Simulation summary

Formula  Space group  Theory  Mean electron mass [m_e]
TiZnCu$_2$S$_2$Se$_2$  Fmm2, orthorhombic  HSE06 hybrid DFT  1.13